| crystal | case | theory | remark | magnetic moment [μ_B/atom] |
|---|---|---|---|---|
| σ-Ni2P2O7(010) surface | 14.7 Å thick film | r2SCAN+rVV10 | not the ground state | 0.4 |